Simulation summary

* methylated amorphous SiO2 (a model of SiOCH), with 2.8 Si-CH3 and 1.4 OH per nm², reaction O-H* + Mo(NMe2)4 → O-Mo(NMe2)3* + HNMe2 (Mo(NMe2)4 = tetrakis(dimethylamido)molybdenum), 1.45 nm² cell, gas at 10 Pa: transition-state theory on rev-vdW-DF2//r2SCAN+rVV10 (remark: this method missed its lab check on sticking probabilities; its electronic state is in doubt; one patch of a glass that a learned potential made; the slab may have a lower form) log10 of the reverse rate constant in s⁻¹ at 250 °C 12.6
* bare TiN(100) slab, reaction [CH3O]* + Hf(NMe2)4 → NMe2* + [CH3O]Hf(NMe2)3 (Hf(NMe2)4 = tetrakis(dimethylamido)hafnium) at a full inhibitor layer of trimethoxy(propyl)silane (bound by Si(nPr)(OMe)3 → SiC5H13O2* + CH3O*; 1.7 per nm²), 1.78 nm² slab cell, gas phase at 10 Pa: transition-state theory on optB88-vdW//r2SCAN+rVV10 (remark: not checked against measurements; an unconfirmed saddle; other bonds change too; with estimated vibrations) log10 of the reverse rate constant in s⁻¹ at 250 °C 4.2
* clean copper (111) surface, reaction C5H7O2* + NH3 → Hacac + NH2* at a full inhibitor layer of acetylacetone (enol) (bound by Hacac → C5H7O2* + ½ H2; 2.7 per nm²), 1.48 nm² slab cell, gas phase at 10 Pa: transition-state theory on optB88-vdW//r2SCAN+rVV10 (remark: r2SCAN+rVV10 missed its lab check on layers' densities and losses; other bonds change too) log10 of the reverse rate constant in s⁻¹ at 250 °C 11.8, Ea,des of the gaseous product at 250 °C (Arrhenius) 0.56 eV, base-10 logarithm of the product desorption rate constant in s⁻¹ at 250 °C 11.6, log10 of the reaction probability at 250 °C -7.0
* amorphous Al2O3 with 7.2×10¹⁴ OH/cm², reaction O-H* + Si2H6 → O-SiH3* + SiH4, 1.11 nm² slab cell, gas phase at 10 Pa: transition-state theory on rev-vdW-DF2//r2SCAN+rVV10 (remark: this method missed its lab check on sticking probabilities; one patch of a glass that a learned potential made; other bonds change too; the slab has a lower form) log10 of the reverse rate constant in s⁻¹ at 250 °C -7.5, log10 of the reaction probability at 250 °C -9.2
* a-Si3N4 slab terminated by NH2 (4.3 nm⁻²) and NH (4.3 nm⁻²), reaction N-H* + MoCl5 → N-MoCl4* + HCl, 1.16 nm² slab cell, gas phase at 10 Pa: transition-state theory on r2SCAN+rVV10 (remark: this method missed its lab check on sticking probabilities; its edge-sharing tetrahedra may be unusually reactive; one patch of a glass that a learned potential made; the adsorbed by-product has given its proton to another atom; the slab has a lower form) log10 of the reverse rate constant in s⁻¹ at 250 °C 11.5
* clean molybdenum (110) surface, reaction MoO2Cl2 → MoO2Cl2* (between the inhibitors) at a full inhibitor layer of trimethoxy(propyl)silane (bound by Si(nPr)(OMe)3 → SiC5H13O2* + CH2O* + ½ H2; 2.0 per nm²), 1.54 nm² slab cell, gas phase at 10 Pa: transition-state theory on r2SCAN+rVV10 (remark: not checked against measurements; from a constrained structure, not a true saddle; the top may be a constrained point on the way into the layer; with estimated vibrations) log10 of the reverse rate constant in s⁻¹ at 400 °C -9.4, log10 of the reaction probability at 400 °C 0.0
* amorphous HfO2 with 6.7×10¹⁴ OH/cm², reaction [C4H10N]* + HfCp(NMe2)3 → NMe2* + [C4H10N]Hf(C5H5)(NMe2)2 (HfCp(NMe2)3 = (cyclopentadienyl)tris(dimethylamido)hafnium) at a full inhibitor layer of butylamine (bound by BuNH2 + OH* → C4H10N* + H2O; 4.2 per nm²), less one molecule per cell,, 1.19 nm² slab cell, gas phase at 10 Pa: transition-state theory on ωB97M-V//r2SCAN+rVV10 (remark: not checked against measurements; from a constrained structure, not a true saddle; in the adsorbed product the ligand only bridges to the surface; one patch of a glass that a learned potential made; the constraint may raise the top; with estimated vibrations) log10 of the reverse rate constant in s⁻¹ at 250 °C 8.8
* bare W(110), reaction Ta(NMe2)5 → Ta(NMe2)4* + NMe2* (Ta(NMe2)5 = pentakis(dimethylamido)tantalum) at a full inhibitor layer of butanethiol (bound by BuSH → C4H9* + S* + ½ H2; 2.7 per nm²), 1.48 nm² cell, gas at 10 Pa: transition-state theory on optB88-vdW//r2SCAN+rVV10 (remark: not checked against measurements; a product has no bond to the surface, and might desorb; an unconfirmed saddle; the inhibitors move aside, over an unknown barrier; with estimated vibrations) log10 of the reverse rate constant in s⁻¹ at 250 °C 4.1
* amorphous Ta2O5 with 4.7×10¹⁴ OH/cm², reaction O-H* + Ru(chd)(CO)3 → O-Ru(CO)3(chd·H)* (Ru(chd)(CO)3 = tricarbonyl(1,3-cyclohexadiene)ruthenium), 1.27 nm² slab cell, gas phase at 10 Pa: transition-state theory on optB88-vdW//r2SCAN+rVV10 (remark: r2SCAN+rVV10 missed its lab check on sticking probabilities; one patch of a glass that a learned potential made; other bonds change too; the slab has a lower form; with estimated vibrations) log10 of the reverse rate constant in s⁻¹ at 250 °C 2.9
* AlN(0001) with 3/4 ML NH2 and 1/4 ML NH3 on the top-layer Al atoms, reaction N-H* + MoO2Cl2 → N-MoO2Cl* + HCl, 1.00 nm² slab cell, gas phase at 10 Pa: transition-state theory on optB88-vdW//r2SCAN+rVV10 (remark: r2SCAN+rVV10 missed its lab check on sticking probabilities; a higher saddle may lie on the way; a lower path may exist; other bonds change too; the adsorbed by-product has given its proton to another atom; the polar slab has an unscreened field; the saddle may be that of another motion) log10 of the reverse rate constant in s⁻¹ at 250 °C 3.0
* bare Ru(0001), reaction HfCp(NMe2)3 → C11H22HfN3* + H* (by C-H scission; HfCp(NMe2)3 = (cyclopentadienyl)tris(dimethylamido)hafnium) at a full inhibitor layer of CF3COOH (bound by CF3COOH → C2O2F3* + ½ H2; 6.3 per nm²), less one molecule per cell,, 1.57 nm² cell, gas at 10 Pa: transition-state theory on rev-vdW-DF2//r2SCAN+rVV10 (remark: not checked against measurements; a product has no bond to the surface, and might desorb; with estimated vibrations) log10 of the reverse rate constant in s⁻¹ at 250 °C -6.9